Simulation summary

DFT (r2SCAN) run on indium(III) nitride (space group P6_3mc), Frank–Shockley partial, b = 1/6⟨2-203⟩, line direction ⟨11-20⟩, stacking fault on (0001), lowest-energy core structure found, dislocation dipole array with core separation 15 Å (remark: not checked against measurements; the cell has little or no gap, so it may not be converged) finished: dislocation core energy per unit length (core radius r_c = b), average of the In and N cores = 0.866 eV/Å, average line energy of the In- and N-terminated dislocation cores, sum of core, elastic strain and fault terms = 1.349 eV/Å
DFT (PBEsol) run on gold (space group Fm-3m), 1/2⟨110⟩ 60° dislocation, b = 1/2⟨110⟩, line direction ⟨110⟩, slip plane (111), periodic dislocation dipole, core separation 22 Å (remark: not checked against measurements; the shear moduli aren't converged; includes a splitting whose width the cell sets) finished: dislocation core energy with the core cutoff radius set to b = 0.018 eV/Å
DFT (r2SCAN) run on gallium(III) arsenide (space group F-43m), Frank partial of interstitial type, Burgers vector 1/3⟨111⟩, line along ⟨110⟩, fault plane (111), core structure: 5/7 ring, with every atom fourfold, dipole array with cores 20 Å apart (remark: not checked against measurements; the cell has little or no gap, so it may not be converged) finished: dislocation core energy per unit length (core radius r_c = b), average of the As and Ga cores = 0.826 eV/Å, average line energy of the As- and Ga-terminated dislocation cores, sum of core, elastic strain and fault terms = 1.063 eV/Å
DFT (r2SCAN) run on aluminum arsenide (space group F-43m), Lomer edge dislocation, Burgers vector 1/2⟨110⟩, line along ⟨110⟩, glide plane (001), core structure: 5/7 ring, dipole array with cores 20 Å apart (remark: not checked against measurements; the crystal between the cell's cores is strongly sheared) finished: dislocation core energy per unit length (core radius r_c = b), average of the Al and As cores = 0.341 eV/Å, dislocation line energy (core + elastic), average of the Al and As cores = 1.139 eV/Å, pre-logarithmic factor of the dislocation elastic energy = 0.517 eV/Å, ΔV/L, averaged over the Al and As cores = 2.5 Å³/Å